Computed values

[r2SCAN] Zr2Te3Se, ultrathin sheet (remark: doubtful: it includes the strain energy of another functional's geometry): energy of formation = -1.17 eV per atom
[rev-vdW-DF2] W2Sn2SSe7 (space group P3m1): energy of formation = -0.25 eV per atom
[r2SCAN] tungsten(VI) sulfide (space group P4/nmm, tetragonal) (remark: doubtful: it includes the strain energy of another functional's geometry): energy of formation = -0.14 eV per atom
[MACE-MPA-0 (machine-learned potential)] Ir2Sr3O7 (space group C2/m, monoclinic) (remark: doubtful): energy of formation = -1.90 eV per atom
[SevenNet-l3i5 (machine-learned potential)] Al6N5P (space group P-6m2, hexagonal) (remark: doubtful: it includes the strain energy of another functional's geometry): energy of formation = -0.32 eV per atom
[PBEsol] WC-type tungsten mononitride: energy of formation = -0.28 eV per atom [expt.: formation enthalpy -24.5 kJ/mol, or -0.127 eV/atom (δ, WC-type, 298 K)]
[PBEsol] AlTi2C MAX phase (space group P63/mmc, hexagonal): energy of formation = -0.77 eV per atom
[PBEsol] Mg4As2Se (space group P-6m2, hexagonal): energy of formation = -0.58 eV per atom
[r2SCAN] Rh2BaGe2 (space group I4/mmm, tetragonal) (remark: doubtful: it includes the strain energy of another functional's geometry): energy of formation = -0.81 eV per atom
[PBEsol] WTiN (space group Cmmm, orthorhombic) (remark: doubtful: it includes the strain energy of another functional's geometry): energy of formation = -0.86 eV per atom
[revPBE] Si2GeO6 (space group C222, orthorhombic) (remark: doubtful: it includes the strain energy of another functional's geometry): energy of formation = -2.23 eV per atom
[PBEsol] AlAgLi2 (space group Fm-3m, cubic): energy of formation = -0.15 eV per atom
[LDA] strontium tin oxide (space group Imma, orthorhombic): energy of formation = -2.63 eV per atom
[PBEsol] ZrHfC2 (space group Imma, orthorhombic): energy of formation = -0.97 eV per atom
[WC] HfGeSiS6 (space group P2, monoclinic) (remark: doubtful: it includes the strain energy of another functional's geometry): energy of formation = -0.51 eV per atom
[PBEsol] ZnHgSe2 (space group R-3m, rhombohedral): energy of formation = -0.24 eV per atom